Computed values

[BEEF-vdW] rhombohedral Ge3Te4 (R-3m, no. 166), sheet, 1L: ΔEf = 0.0 eV per atom
[SevenNet-l3i5 (machine-learned potential)] orthorhombic GeBi3O7 (C2221, no. 20): ΔEf = -1.3 eV per atom
[BEEF-vdW] Ir2In5 (C2/c) (remark: doubtful: it includes the strain energy of another functional's geometry): ΔEf = -0.1 eV per atom
[DFT-PBEsol] tetragonal Sc6Pd2Ga3Sn (I4mm, no. 107): ΔEf = -0.7 eV per atom
[r2SCAN+SOC] tetragonal Ti3TaRu2 (P4/mmm, no. 123): ΔEf = -0.6 eV per atom
[DFT-r2SCAN] tetragonal MgLaInSiO6 (I-4, no. 82): ΔEf = -2.9 eV per atom
[PET-OMAD-S (machine-learned potential)] triclinic Ag2AlGaSTe3 (P1, no. 1): ΔEf = -0.3 eV per atom
[DFT (LDA)] cubic In3Sn (Pm-3m, no. 221) (remark: doubtful: it includes the strain energy of another functional's geometry): ΔEf = 0.0 eV per atom